Simulation summary

Ag3Mg (I4/mmm), (100) surface, 6.1 Å slab | r²SCAN | work function 4.02 eV
ThPd (Pnma), (001) surface, 8.7 Å film | PBEsol | work function 3.18 eV
PtAs2, thin film exposing the (001) face, thickness ≈ 11 Å | LDA | work function 4.90 eV
HfPtGe2 (Pmn21), (100) surface, 7.7 Å film | PBE | work function 4.35 eV
Au3Cu (P4/mmm), (110) surface, 6.1 Å film | PBEsol | work function 5.12 eV
SnHf (R-3m), (11-20) surface, 6.4 Å slab | PBE | work function 3.51 eV
WC-type MoP, (11-20) surface, 9.6 Å slab | PBE | work function 4.67 eV
ordered PtSTe0.25Se0.75, Ga_Pt (next to 3 S and 3 Se) in a sheet, doped with 25% gallium | PBEsol (remark: doubtful) | work function 6.14 eV
HgSiCSe, Se_Si (q = 0) in a sheet, 36-atom simulation cell, biaxially strained in-plane by +1.5% | revPBE+D3(BJ) (remark: doubtful) | work function 3.99 eV
Nb2TaN3, thin film exposing the (10-10) face, ~7 Å slab cut parallel to {11-20} of the hexagonal parent structure, with As occupying the outermost N sites | HSEsol (remark: doubtful: this k-mesh is coarse for a metal) | work function 4.34 eV
Sn6Cu2Au3Co (P-3m1), (10-10) surface, 10.8 Å slab | PBEsol | work function 4.33 eV
SnHfS2Se2 (P2/m), nanosheet, number of layers: 1 | PBE+D3(BJ) | work function 5.88 eV
RuO2 (P42/mnm), (100) surface, 8.9 Å slab | PBE | work function 5.66 eV; vs lab value: RuO2 (P42/mnm): work function 4.95 eV (uniformly oxidised above 600 C)
rock-salt ScBi (Fm-3m), (001) surface, 15.0 Å film | PBE | work function 4.12 eV
alpha-Zr, (11-20) surface, 6.5 Å slab | PBE | work function 3.10 eV; vs lab value: Zr (α, P63/mmc): work function 4.05 eV
delafossite CuRhO2 (R-3m), (10-10) surface, 5.4 Å film | PBE | work function 4.99 eV
Ni2In3 (P-3m1), (10-10) surface, 11.5 Å film | PBE+D2 | work function 4.34 eV
CuYAs2 (P4/nmm), (100) surface, 7.7 Å slab | vdW-DF | work function 3.92 eV
WC-type MoC, (11-20) surface, 4.4 Å slab | PBE | work function 4.21 eV; vs lab value: MoC (phase not stated): work function 3.8 eV
Ir2Co (P-3m1), (0001) surface, 19.1 Å slab | RPBE | work function 5.23 eV
WC-type TaC, (11-20) surface, 7.6 Å slab | RPBE | work function 3.38 eV; vs lab value: TaC (Fm-3m): work function 3.93 eV (298 K)
ZrGe, (10-10) film, about 10 Å thick | rev-vdW-DF2 | work function 4.57 eV
Pt2Mo-type Ni2Mo, (110) surface, 6.3 Å slab | PBE | work function 4.94 eV
ThAgPO, (100) film, about 8 Å thick (on the ordered crystal's own axes), with Sn for the outermost Th | HSE06 (remark: doubtful: this k-mesh is coarse for a metal) | work function 5.11 eV
ZrPtSi (Pnma), (001) surface, 3.8 Å film | PW91 | work function 3.33 eV
Cu, (111) surface, 10.3 Å slab | PBEsol | work function 4.93 eV; vs lab value: work function 4.94 eV (single crystal, (111) face, clean surface)
marcasite-type RuTe2, (010) surface, 9.6 Å slab | PBE | work function 4.64 eV
NiCo2Ir (Pmmm), (110) surface, 8.4 Å slab | PW91 (remark: not the ground state) | work function 4.88 eV
AlSc2N3 (Immm), (001) surface, 4.6 Å slab | PBEsol | work function 3.26 eV
GaS, As substituting for S in a sheet, under +1.2% of biaxial strain in its plane, 25% As | PBE (remark: doubtful) | work function 5.68 eV
Cr2Nb2CN (P21/m), (010) surface, 4.6 Å slab | PBEsol (remark: doubtful) | work function 4.06 eV
Co4Cu (Immm), (001) surface, 18.2 Å film | PBE | work function 4.01 eV